Simulation summary

the Sc-Ti-Ir-Ga compound ScTiIrGa (space group P4mm, no. 99) was studied in hybrid DFT (HSE06), where its bulk modulus B equals 139 GPa.

Within rVV10, PtZr₃SSe₇ (space group P3m1, no. 156) is found to have a bulk modulus B of 38 GPa.

Within PET-MAD-S 1.6 (machine-learned potential), PtSeO₄ (space group I4̄, no. 82) is found to have a bulk modulus B of 58 GPa.

Within DFT-PBEsol, the Eu-Rh-Ga compound EuRhGa (space group P4/nmm, no. 129) is found to have a bulk modulus B of 61 GPa.

Cd₂ZnSeTe₂ (space group I4̄m2, no. 119) was studied in PET-MAD-S 1.6 (machine-learned potential), where its bulk modulus B equals 44 GPa.

Within GAM, In3AlAs2Sb2 (space group P3m1) is found to have a bulk modulus B of 37 GPa.

Within hybrid DFT (HSE06), the Ni-Pd-In compound Ni₂PdIn (space group P4/mmm, no. 123) (remark: doubtful: it relaxed to a cell whose proportions differ from the given one's by over 8%) is found to have a bulk modulus B of 162 GPa.

the Sc-Zr-Zn compound ScZr₂Zn₆ (space group P6/mmm, no. 191) was studied in PET-OMat-S (machine-learned potential), where its bulk modulus B equals 93 GPa.

WRuIrRh (space group Pmmm) was studied in DFT-PBEsol, where its bulk modulus B equals 351 GPa.

the Ta-Ni-Pt compound Ta₁₀NiPt (space group C2/m, no. 12) was studied in EAM (force field), where its bulk modulus B equals 174 GPa.

ordered Hf₀.₂₅Zr₀.₇₅N (space group Pmmm, no. 47) was studied in DFT (r2SCAN), where its bulk modulus B equals 269 GPa.

CsNa2Sb (space group Fm-3m) was studied in AM05, where its bulk modulus B equals 18 GPa.